{"compound": "ordered Mg0.2Cd0.8O", "space_group": "I4/m", "system": "biaxially strained by +2% in the (100) plane", "method": "PBEsol", "remark": "without LO-TO splitting", "maximum zone-center phonon frequency (no LO-TO splitting) [1/cm]": 438}
{"compound": "Hf2BTe", "space_group": "R-3m", "method": "r²SCAN", "remark": "without LO-TO splitting", "maximum zone-center phonon frequency (no LO-TO splitting) [1/cm]": 529}
{"compound": "FeRh2In", "space_group": "P4/mmm", "system": "uniaxial ε_[100] = -4.5%, ε⊥ = 0", "method": "MACE-MPA-0 (machine-learned potential)", "remark": "without LO-TO splitting", "maximum zone-center phonon frequency (no LO-TO splitting) [1/cm]": 218}
{"compound": "AuCuS", "space_group": "Cmcm", "method": "r²SCAN", "remark": "without LO-TO splitting", "maximum zone-center phonon frequency (no LO-TO splitting) [1/cm]": 348}
{"compound": "Sr2CaPbTe4", "space_group": "P2/m", "system": "uniaxial ε_[001] = +1.5%, ε⊥ = 0", "method": "r²SCAN", "remark": "without LO-TO splitting", "maximum zone-center phonon frequency (no LO-TO splitting) [1/cm]": 172}
{"compound": "YCu2GeAs", "space_group": "I4mm", "method": "PBEsol", "remark": "without LO-TO splitting", "maximum zone-center phonon frequency (no LO-TO splitting) [1/cm]": 245}
{"compound": "ordered BeHg0.5Zn0.5Se2", "space_group": "Cm", "system": "sheared by +5.4% between the [100] and [010] axes", "method": "r²SCAN", "remark": "without LO-TO splitting", "maximum zone-center phonon frequency (no LO-TO splitting) [1/cm]": 510}
{"compound": "NaYO2", "space_group": "P6_3/mmc", "system": "uniaxial strain ∥ [11-20]: -2%", "method": "r²SCAN", "remark": "without LO-TO splitting", "maximum zone-center phonon frequency (no LO-TO splitting) [1/cm]": 542}
{"compound": "Cu3SbS2Te2", "space_group": "Cmm2", "method": "r²SCAN", "remark": "without LO-TO splitting", "maximum zone-center phonon frequency (no LO-TO splitting) [1/cm]": 308}
{"compound": "In2Ga3As3Bi2", "space_group": "R3m", "method": "PET-MAD-S 1.6 (machine-learned potential)", "remark": "without LO-TO splitting", "maximum zone-center phonon frequency (no LO-TO splitting) [1/cm]": 257}
{"compound": "ZrRhPtAu", "space_group": "Pmmm", "method": "PET-OMAD-S (machine-learned potential)", "remark": "without LO-TO splitting", "maximum zone-center phonon frequency (no LO-TO splitting) [1/cm]": 188}
{"compound": "GaPS2TeSe", "space_group": "P1", "system": "constrained to the AlPS2TeSe lattice", "method": "r²SCAN", "remark": "without LO-TO splitting", "maximum zone-center phonon frequency (no LO-TO splitting) [1/cm]": 508}